Computed values

## rock-salt VH (space group Fm-3m)
PBE results
density of states within about 0.2 eV of the Fermi level: 0.808 states/eV per atom
mean Fermi velocity: 2.943 10⁵ m/s

## antifluorite Mg2Sn (space group Fm-3m), on the lattice of Mg2Pb
vdW-DF2 results
density of states within about 0.2 eV of the Fermi level: 0.158 states/eV per atom
mean Fermi velocity: 5.845 10⁵ m/s

## rhombohedral ordered Ta1.5Nb1.5Pb (space group R32), ε_biax = +2.4% in the (0001) plane
PBE results
density of states within about 0.2 eV of the Fermi level: 0.948 states/eV per atom
energy relative to the unstrained cell: 7.696 meV/atom
mean in-plane stress, positive in tension: 3.265 GPa

## tetragonal VWO4 (space group I-4m2)
r2SCAN results
density of states within about 0.2 eV of the Fermi level: 0.351 states/eV per atom

## tetragonal Cr2Nb2C3 (space group I4/mmm)
LDA results
density of states within about 0.2 eV of the Fermi level: 0.906 states/eV per atom
spin polarisation near the Fermi level: 9.41 %
largest spin moment on one atom: 0.223 μB

## Ge2Ga2Te5 (space group P-3m1)
LDA (VWN) results
density of states within about 0.2 eV of the Fermi level: 0.385 states/eV per atom

## Pd2GeIn (space group C222)
LDA results
density of states within about 0.2 eV of the Fermi level: 0.493 states/eV per atom
mean Fermi velocity: 5.769 10⁵ m/s

## rutile VO2 (space group P4_2/mnm)
PBE results
density of states within about 0.2 eV of the Fermi level: 0.512 states/eV per atom
spin polarisation near the Fermi level: 96.16 %
largest spin moment on one atom: 0.833 μB